* bare Cu(111), tetrakis(dimethylamido)hafnium adsorbed on a full inhibitor layer of acetic acid (bound by AcOH → C2H3O2* + ½ H2; 6.7 per nm²), 1.48 nm² cell: transition-state theory on optB88-vdW//r2SCAN+rVV10 (remark: not checked against measurements; with estimated vibrations) 150 °C rate constant for desorption as the intact molecule, as log10(k/s⁻¹) 11.4, 250 °C rate constant for desorption as the intact molecule, as log10(k/s⁻¹) 12.9
* Ru(0001) precovered with one monolayer of H in threefold fcc hollows, HfCl4 adsorbed, A = 1.01 nm² per cell: transition-state theory on rev-vdW-DF2//r2SCAN+rVV10 (remark: not checked against measurements; another reaction may be faster) 150 °C rate constant for desorption as the intact molecule, as log10(k/s⁻¹) 12.6
* pristine TiN(100), bis(ethylcyclopentadienyl)ruthenium adsorbed on a full inhibitor layer of acetylacetone (enol) (bound by Hacac → C5H7O2* + ½ H2; 3.4 per nm²), less one molecule per cell,, A = 1.78 nm² per cell: transition-state theory on optB88-vdW//r2SCAN+rVV10 (remark: not checked against measurements; its electronic state is in doubt; with estimated vibrations) 150 °C rate constant for desorption as the intact molecule, as log10(k/s⁻¹) 10.2, 250 °C rate constant for desorption as the intact molecule, as log10(k/s⁻¹) 11.8, 350 °C rate constant for desorption as the intact molecule, as log10(k/s⁻¹) 12.8
* methylated amorphous SiO2 with 2.8 × 10¹⁴ Si-CH3/cm² and 1.4 × 10¹⁴ OH/cm² (SiOCH model), tricarbonyl(trimethylenemethane)ruthenium adsorbed on a full inhibitor layer of HCOOH (bound by HCOOH + OH* → CHO2* + H2O; 1.4 per nm²), A = 1.45 nm² per cell: transition-state theory on optB88-vdW//r2SCAN+rVV10 (remark: not checked against measurements; one patch of a glass that a learned potential made; the slab may have a lower form; with estimated vibrations) 150 °C rate constant for desorption as the intact molecule, as log10(k/s⁻¹) 11.1, 250 °C rate constant for desorption as the intact molecule, as log10(k/s⁻¹) 12.3
* bare W(110), tricarbonyl(trimethylenemethane)ruthenium adsorbed on a full inhibitor layer of acetylacetone (enol) (bound by Hacac → C5H7O2* + ½ H2; 2.7 per nm²), 1.48 nm² cell: transition-state theory on optB88-vdW//r2SCAN+rVV10 (remark: not checked against measurements; with estimated vibrations) 150 °C rate constant for desorption as the intact molecule, as log10(k/s⁻¹) 12.0
* amorphous HfO2 surface bearing 6.7 OH groups per nm², tetrakis(ethylmethylamido)hafnium adsorbed on a full inhibitor layer of aniline (bound by aniline + OH* → C6H6N* + H2O; 4.2 per nm²), A = 1.19 nm² per cell: transition-state theory on r2SCAN+rVV10 (remark: not checked against measurements; crowded by its periodic images; one patch of a glass that a learned potential made; with estimated vibrations) 150 °C rate constant for desorption as the intact molecule, as log10(k/s⁻¹) 11.9
* amorphous Ta2O5 surface bearing 4.7 OH groups per nm², bis(ethylcyclopentadienyl)ruthenium adsorbed on a full inhibitor layer of ethanol (bound by EtOH + OH* → C2H5O* + H2O; 4.7 per nm²), A = 1.27 nm² per cell: transition-state theory on rev-vdW-DF2//r2SCAN+rVV10 (remark: not checked against measurements; one patch of a glass that a learned potential made; the slab has a lower form; with estimated vibrations) 150 °C rate constant for desorption as the intact molecule, as log10(k/s⁻¹) 12.9
* H/Si(110) (1 H on each first-layer Si), PCl3 adsorbed, A = 1.25 nm² per cell: transition-state theory on optB88-vdW//r2SCAN+rVV10 (remark: not checked against measurements) 150 °C rate constant for desorption as the intact molecule, as log10(k/s⁻¹) 12.3, 250 °C rate constant for desorption as the intact molecule, as log10(k/s⁻¹) 13.0
* hydroxylated monoclinic ZrO2 (-111) surface with a bridging OH density of 4.5 nm⁻², tetrakis(dimethylamido)hafnium adsorbed on a full inhibitor layer of (dimethylamino)trimethylsilane (bound by SiMe3(NMe2) + H* → SiC3H9* + C2H7N; 3.0 per nm²), A = 1.33 nm² per cell: transition-state theory on optB88-vdW//r2SCAN+rVV10 (remark: not checked against measurements; with estimated vibrations) 150 °C rate constant for desorption as the intact molecule, as log10(k/s⁻¹) 9.5, 250 °C rate constant for desorption as the intact molecule, as log10(k/s⁻¹) 11.4, 350 °C rate constant for desorption as the intact molecule, as log10(k/s⁻¹) 12.6
* amorphous Al2O3 surface bearing 7.2 OH groups per nm², MoCl5 adsorbed on a full inhibitor layer of ethanol (bound by EtOH + OH* → C2H5O* + H2O; 5.4 per nm²), less one molecule per cell,, A = 1.11 nm² per cell: transition-state theory on rev-vdW-DF2//r2SCAN+rVV10 (remark: not checked against measurements; one patch of a glass that a learned potential made; the slab has a lower form; with estimated vibrations) 250 °C rate constant for desorption as the intact molecule, as log10(k/s⁻¹) 12.6
* amorphous Si3N4 with 4.3 NH2 and 4.3 NH per nm², H2O adsorbed on a full inhibitor layer of trichloro(propyl)silane (bound by Si(nPr)Cl3 + H* → SiC3H7Cl2* + HCl; 2.6 per nm²), 1.16 nm² cell: transition-state theory on HSE06-D3(BJ)//r2SCAN+rVV10 (remark: r2SCAN+rVV10 missed its lab check on layers' densities and losses; one patch of a glass that a learned potential made; the slab has a lower form) 150 °C rate constant for desorption as the intact molecule, as log10(k/s⁻¹) 12.7
* Mo(110) (clean surface), Mo(CO)6 adsorbed on a full inhibitor layer of 1,3-dimethylimidazol-2-ylidene (bound by IMe → C5H7N2* + ½ H2; 2.6 per nm²), less one molecule per cell,, A = 1.54 nm² per cell: transition-state theory on optB88-vdW//r2SCAN+rVV10 (remark: not checked against measurements; with estimated vibrations) 150 °C rate constant for desorption as the intact molecule, as log10(k/s⁻¹) 10.6, 250 °C rate constant for desorption as the intact molecule, as log10(k/s⁻¹) 12.5
* amorphous MoO3 slab with a surface OH density of 4.1 per nm², modeling the native oxide on molybdenum, tricarbonyl(trimethylenemethane)ruthenium adsorbed on a full inhibitor layer of acetic acid (bound by AcOH + OH* → C2H3O2* + H2O; 4.1 per nm²), less one molecule per cell,, A = 1.46 nm² per cell: transition-state theory on HSE06-D3(BJ)//r2SCAN+rVV10 (remark: not checked against measurements; a structure isn't fully relaxed; one patch of a glass that a learned potential made; the reference layer relaxed to a lower form; with estimated vibrations) 150 °C rate constant for desorption as the intact molecule, as log10(k/s⁻¹) 12.0
* amorphous InGaZnO4 with 6.9 OH per nm², tricarbonyl(trimethylenemethane)ruthenium adsorbed on a full inhibitor layer of butanethiol (bound by BuSH + OH* → C4H9S* + H2O; 5.2 per nm²), less one molecule per cell,, 1.16 nm² cell: transition-state theory on optB88-vdW//r2SCAN+rVV10 (remark: not checked against measurements; one patch of a glass that a learned potential made; the slab has a lower form; with estimated vibrations) 150 °C rate constant for desorption as the intact molecule, as log10(k/s⁻¹) 11.2, 250 °C rate constant for desorption as the intact molecule, as log10(k/s⁻¹) 12.4
* wurtzite CoO(0001) with 5.7 bridging OH per nm² (a model of native cobalt oxide), HfCl4 adsorbed on a full inhibitor layer of butanethiol (bound by BuSH + OH* → C4H9S* + H2O; 5.7 per nm²), A = 1.40 nm² per cell: transition-state theory on optB88-vdW//r2SCAN+rVV10 (remark: not checked against measurements; this method nearly closes the oxide's gap; with estimated vibrations) 150 °C rate constant for desorption as the intact molecule, as log10(k/s⁻¹) 12.7
* Si0.5Ge0.5(100)-(2×1), with one H on each dimer atom, SiH2Cl2 adsorbed, 1.22 nm² cell: transition-state theory on HSE06-D3(BJ)//r2SCAN+rVV10 (remark: not checked against measurements; one random arrangement of the alloy) 150 °C rate constant for desorption as the intact molecule, as log10(k/s⁻¹) 11.6, 250 °C rate constant for desorption as the intact molecule, as log10(k/s⁻¹) 12.4, 350 °C rate constant for desorption as the intact molecule, as log10(k/s⁻¹) 12.9